{"formula": "rhombohedral In4NPAs2", "sg": "R3m", "xc": "DFT (PBE)", "enthalpy of formation [eV atom⁻¹]": 0.00}
{"formula": "monoclinic gallium aluminum nitride GaAl3N4", "sg": "Pm", "case": "+2% (010) biaxial strain, out-of-plane dimension fixed", "xc": "DFT (r2SCAN)", "electron effective mass [m0]": 0.27}